Computed values

formula & space group & theory & remark & net magnetization [Bohr magnetons per atom] \\
\hline
SnHf$_{15}$O$_{32}$ & P1 & DFT (r2SCAN) & - & 0.00 \\
Cr$_8$Sc$_7$NiTe$_8$O$_{48}$ & P$\bar{1}$ & r²SCAN+U & the magnetic order is undecided & 0.12 \\
Sn$_5$Ir$_6$B$_2$ & P$\bar{6}$2m & DFT (r2SCAN) & - & 0.00 \\
Gd12BiNb3O28 & C2/m & DFT (r2SCAN) & the magnetic order is undecided & 0.64 \\
AuSi$_{15}$B$_8$P$_8$ & C2 & DFT (r2SCAN) & - & 0.00 \\
Th$_{31}$Y & Pm$\bar{3}$m & DFT (r2SCAN) & - & 0.00 \\
Ge$_4$SiSe$_6$ & Cc & r²SCAN+rVV10 & - & 0.00 \\
Au$_2$BaO$_4$ & I4$_1$/a & r²SCAN+U & - & 0.00 \\
η2-AlCu & - & DFT (PBEsol) & - & 0.00 \\
MoScO$_4$ & Pbcn & r²SCAN+U & - & 0.00 \\
half-Heusler MgPtSb & F-43m & r²SCAN+rVV10 & - & 0.00 \\
ScLuO$_3$ & P6$_3$cm & DFT (r2SCAN) & - & 0.00 \\